LDA run on WP2 (tungsten diphosphide) [Cmc21, orthorhombic], (010) slab, 11.1 Å film finished: surface energy = 1.8 J m⁻²
PBE+D3(BJ) run on GeSiN2O (010) surface [Cc, monoclinic], 11.4 Å film (remark: doubtful: it includes the strain energy of another functional's geometry) finished: surface energy = 2.0 J m⁻²
PBE run on ordered W0.5Mo0.5N (100) surface [Imm2, orthorhombic], 5.7 Å film (remark: doubtful: it includes the strain energy of another functional's geometry) finished: surface energy = 1.8 J m⁻²
PBEsol run on PtSeTe (11-20) surface [P3m1, trigonal], 3.9 Å film finished: surface energy = 0.7 J m⁻²
r2SCAN run on Li4NH (lithium nitride hydride) [I41/a, tetragonal], (110) slab, 5.1 Å film finished: surface energy = 0.9 J m⁻²
LDA run on Y2Sc3N5 (100) surface [C2/m, monoclinic], 9.5 Å film (remark: doubtful: it includes the strain energy of another functional's geometry) finished: surface energy = 3.2 J m⁻²
r2SCAN run on NbBi [I41md], (110) surface, 8.2 Å film (remark: doubtful: it includes the strain energy of another functional's geometry) finished: surface energy = 0.8 J m⁻²
SevenNet-0 (machine-learned potential) run on D023 ZrAl3 [I4/mmm], (100) surface, 6.0 Å film finished: surface energy = 1.6 J m⁻²
optB88-vdW run on MgZrRuIn (110) surface [P4mm, tetragonal], 4.6 Å film (remark: doubtful: it includes the strain energy of another functional's geometry) finished: surface energy = 1.4 J m⁻²
PBE run on rock-salt ZrC [Fm-3m], (001) surface, 18.8 Å film finished: surface energy = 1.6 J m⁻² [experiment: ZrC (Fm-3m): mean surface energy = 0.9 J/m²]
PET-OMat-S (machine-learned potential) run on ordered PbSe0.8Te0.2 (100) surface [C2/m, monoclinic], 6.3 Å film finished: surface energy = 0.4 J m⁻²
PBE run on Ni3Sn2Sb2 (001) surface [C2/m, monoclinic], 5.2 Å film finished: surface energy = 0.6 J m⁻²
LAK run on SnGe2O6 (001) surface [C2/c, monoclinic], 5.3 Å film (remark: doubtful: it includes the strain energy of another functional's geometry) finished: surface energy = 1.4 J m⁻²
optB86b-vdW run on AgSn2 (111) surface [Fm-3m, cubic], 15.7 Å film (remark: doubtful: it includes the strain energy of another functional's geometry) finished: surface energy = 0.6 J m⁻²
optB88-vdW run on PtNiTe2 (10-10) surface [P-3m1, trigonal], 7.2 Å film (remark: doubtful: it includes the strain energy of another functional's geometry) finished: surface energy = 0.6 J m⁻²
SevenNet-0 (machine-learned potential) run on ordered Ge0.5Si0.5O2 (010) surface [Pc, monoclinic], 21.4 Å film finished: surface energy = 1.4 J m⁻²
LDA run on TiGe (0001) surface [P63/mmc, hexagonal], 15.2 Å film finished: surface energy = 1.6 J m⁻²
PBE run on CuAu-type MgIn (110) surface, 13.9 Å film finished: surface energy = 0.6 J m⁻²
PET-OMat-S (machine-learned potential) run on ordered W0.6Mo0.4 (010) surface [Fmmm, orthorhombic], 6.8 Å film finished: surface energy = 3.1 J m⁻²
LAK run on alpha-quartz SiO2 [P3221], (10-10) surface, 7.1 Å film (remark: doubtful: it includes the strain energy of another functional's geometry) finished: surface energy = 2.8 J m⁻² [experiment: surface energy = 1 J/m² (quartz, single crystal, (10-10) face)]
PBE run on ordered Hf0.5Zr0.5O2 (001) surface [P21, monoclinic], 10.6 Å film (remark: doubtful: the cells may differ in a second way, such as a distortion that only some of them made, so their differences needn't come from the stated change) finished: surface energy = 2.3 J m⁻²
r2SCAN+D3(BJ)-ATM run on Hg2ZnTeS2 (100) surface [Imm2, orthorhombic], 8.6 Å film finished: surface energy = 0.3 J m⁻²
WC run on scheelite strontium tungstate (001) surface, 5.9 Å film (remark: doubtful: it includes the strain energy of another functional's geometry) finished: surface energy = 0.5 J m⁻²
PBE run on cubic indium(III) phosphide (110) surface [F-43m, cubic], 16.6 Å film (remark: doubtful: it includes the strain energy of another functional's geometry) finished: surface energy = 0.6 J m⁻² [experiment: surface energy = 0.86 J/m² ((110) face, fracture surface energy)]
PBE run on B1 magnesia (110) surface, 11.9 Å film (remark: doubtful: it includes the strain energy of another functional's geometry) finished: surface energy = 2.3 J m⁻² [experiment: MgO (Fm-3m): mean surface energy = 1 J/m² (298 K, in vacuum)]
PBE run on delta-WN [P-6m2], (11-20) surface, 8.5 Å film (remark: doubtful: it includes the strain energy of another functional's geometry) finished: surface energy = 1.6 J m⁻²
SevenNet-l3i5 (machine-learned potential) run on MoNiSi (110) surface [F-43m, cubic], 7.9 Å film finished: surface energy = 2.0 J m⁻²
PET-OMat-S (machine-learned potential) run on TaWMoP3 (010) surface [Amm2, orthorhombic], 8.1 Å film finished: surface energy = 2.3 J m⁻²
MACE-MPA-0 (machine-learned potential) run on Li2GeO3 (lithium metagermanate) [Cmc21, orthorhombic], (100) slab, 14.5 Å film finished: surface energy = 0.6 J m⁻²
PBEsol run on tetragonal zirconium oxide (101) surface, 8.8 Å film finished: surface energy = 1.2 J m⁻² [experiment: ZrO2 (tetragonal, P42/nmc): mean surface energy = 0.9 J/m² (nanostructure, surface enthalpy, nanocrystalline samples, area from XRD crystallite size, oxide melt solution calorimetry)]
PBE run on ThCr2Si2-type LaCo2P2 (101) surface, 7.1 Å film (remark: doubtful: it includes the strain energy of another functional's geometry) finished: surface energy = 1.4 J m⁻²
r2SCAN+rVV10 run on Cr [Im-3m], (111) surface, 6.5 Å film finished: surface energy = 4.2 J m⁻² [experiment: Cr (bcc, Im-3m): mean surface energy = 2.2 J/m²]